DFT (PBE) gives LiBiCl4 [C2/m] (remark: doubtful) a hole conductivity effective mass (directional harmonic mean) of 1.586 m_e.
DFT (PBEsol) gives Cu8 Ni1 Sb3 [I$\bar{4}$m2] (uniaxial [001] strain of +1%) a volume per atom of 14.0 Å3/atom.